First-principles data

SnGeSTe (R3m) / PBEsol / bulk elastic modulus: 46 GPa
KNaVF6 (F-43m), Fe substituting for V, 1 in 4 / MS2 (remark: doubtful: it includes the strain energy of another functional's geometry) / substitution energy: 4.72 eV
rhombohedral LaY2H6F3 (#166) / PBEsol / static k value: 15.0
pyrite-type rhodium diselenide (#205) / PET-OMAD-S (machine-learned potential) / enthalpy of formation: -0.47 eV per atom
In2O3 (Pbcn) / PBE0 / computed Eg: 3.22 eV; vs expt.: In2O3 (Ia-3): optical gap 3.75 eV (direct, undoped)
tetragonal SnBi (#119), (100)-oriented surface, film thickness 18.6 Å / LDA / density of states N(E) averaged over approximately EF ± 0.2 eV: 0.486 states/eV per atom
trigonal Cd3MgZn2Te6 (#157) / PBEsol / harmonic average of the effective mass of holes over crystal directions: 0.235 mₑ / polycrystalline shear modulus in the Voigt-Reuss-Hill approximation: 15.52 GPa / aggregate Young's modulus Y (VRH): 41.49 GPa / highest zone-center phonon frequency of the computed cell: 232.0 1/cm / mixing energy relative to CdZnTe2 and CdMgTe2 in the P3m1 structure: -1.292 meV per atom / Poisson's ratio νH in the Hill approximation: 0.337
orthorhombic TiO2 (titania) (#62), (010)-oriented surface, film thickness 5.7 Å / PBE+U / E_vac − E_CBM: 4.02 eV; vs expt.: TiO2 (rutile, P42/mnm): electron affinity 4 eV (single crystal, vacuum-reduced n-type, derived using Au work function 4.9 eV, Au Schottky barrier height)